Computed values

crystal & symmetry & measured & theory & result \\
\hline
Tl$_{5}$PS$_{4}$Cl$_{2}$ & Amm2 & - & HSE06 & calculated least direct gap 2.15 eV; calculated band gap with spin-orbit coupling 1.86 eV; calculated least direct gap with spin-orbit coupling 2.05 eV \\
CsTlAs & C2/m & - & HSE06 & calculated least direct gap 0.77 eV; calculated band gap with spin-orbit coupling 0.39 eV; calculated least direct gap with spin-orbit coupling 0.76 eV \\
Na$_{2}$S$_{5}$ & Pnma & - & HSE06 & calculated least direct gap 2.80 eV; calculated band gap with spin-orbit coupling 2.80 eV \\
Li$_{3}$AtBr$_{2}$ & Cc & - & HSE06 & calculated least direct gap 4.67 eV; calculated band gap with spin-orbit coupling 4.00 eV; calculated least direct gap with spin-orbit coupling 4.00 eV \\
Y$_{2}$PdTe$_{3}$ & Pnma & - & HSE06 & calculated least direct gap 0.64 eV; calculated band gap with spin-orbit coupling 0.58 eV; calculated least direct gap with spin-orbit coupling 0.61 eV \\
Pb$_{3}$(XeF$_{2}$)$_{11}$(PF$_{6}$)$_{6}$ & C2/m & - & HSE06 & calculated least direct gap 4.41 eV; calculated band gap with spin-orbit coupling 4.25 eV; calculated least direct gap with spin-orbit coupling 4.25 eV \\
K2Cr2GeS6 & C2/m & - & HSE06 & calculated least direct gap 2.41 eV \\
TlCeF$_{5}$ & Immm & - & HSE06 & calculated least direct gap 3.17 eV; calculated band gap with spin-orbit coupling 3.06 eV; calculated least direct gap with spin-orbit coupling 3.06 eV \\
As2S3 & R-3m & As2S3 (amorphous): optical gap = 2.41 eV (295 K, Tauc plot); As2S3 (phase not stated): smallest direct gap = 2.9 eV (single crystal, 10 K, strong direct-transition edge, optical absorption) & HSE06 & calculated least direct gap 1.28 eV; calculated band gap with spin-orbit coupling 1.22 eV \\
NaYO2 & C2/c & - & HSE06 & calculated least direct gap 5.96 eV; calculated band gap with spin-orbit coupling 5.95 eV \\
CaPbI$_{4}$ & C2/m & - & HSE06 & calculated least direct gap 3.55 eV; calculated band gap with spin-orbit coupling 2.68 eV; calculated least direct gap with spin-orbit coupling 2.78 eV \\
KCoF4 & Cmcm & - & r2SCAN+U & calculated least direct gap 2.74 eV \\
Sr2PtInO6 & P21/c & - & HSE06 & calculated least direct gap 0.74 eV \\
LaFe$_{2}$PaO$_{8}$ & I-4m2 & - & HSE06 & calculated least direct gap 2.02 eV; calculated band gap with spin-orbit coupling 1.67 eV \\
SbS8Cl3 & P-1 & - & HSE06 & calculated least direct gap 3.55 eV; calculated band gap with spin-orbit coupling 3.50 eV; calculated least direct gap with spin-orbit coupling 3.54 eV \\
UCu2Ba2Se5 & C2/m & - & HSE06 & calculated least direct gap 1.52 eV \\
RbSrNpBr$_{6}$ & P-31c & - & r2SCAN+rVV10 & calculated least direct gap 1.93 eV; calculated band gap with spin-orbit coupling 1.76 eV \\
C$_{14}$H$_{18}$N$_{4}$Se$_{2}$ & P-1 & - & HSE06 & calculated least direct gap 3.49 eV; calculated band gap with spin-orbit coupling 3.49 eV \\
K$_{6}$H$_{2}$Cl$_{3}$F & C2/m & - & HSE06 & calculated least direct gap 5.49 eV; calculated band gap with spin-orbit coupling 5.29 eV \\
NiFe$_{3}$Cr$_{2}$(PO$_{4}$)$_{6}$ & P1 & - & HSE06 & calculated least direct gap 1.53 eV \\
Ba$_{2}$SrNpO$_{6}$ & P2$_{1}$/c & - & r2SCAN+U & calculated least direct gap 3.13 eV; calculated band gap with spin-orbit coupling 2.79 eV \\
alpha-Li$_{5}$AlO$_{4}$ & - & - & HSE06 & calculated least direct gap 6.65 eV; calculated band gap with spin-orbit coupling 6.63 eV \\
C$_{16}$H$_{32}$O$_{4}$ & P-1 & - & HSE06 & calculated least direct gap 6.50 eV; calculated band gap with spin-orbit coupling 6.48 eV \\
VO(PO4) & P4/n & - & HSE06 & calculated least direct gap 3.72 eV; calculated band gap with spin-orbit coupling 3.65 eV \\